Compound; Space group; Case; Theory; Density of electronic states g(E) within roughly 0.4 eV on either side of the Fermi level [states/eV per atom]
Al2 C3 N3 Ti8; P3m1; -; DFT-r2SCAN; 0.408
Al5 Ge1 In6 P10 Sb2; P3m1; middle pair; DFT-PBEsol; 0.140